Simulation summary

LiSc2Au3 (P-3m1) by DFT-r2SCAN → E_surf for the lowest-energy termination of the most easily formed face 0.69 J/m^2, electron work function for the energetically most favorable surface orientation and termination 2.81 eV
HfZrO (Pmn2_1) by DFT-r2SCAN → E_surf for the lowest-energy termination of the most easily formed face 1.39 J/m^2, electron work function for the energetically most favorable surface orientation and termination 4.02 eV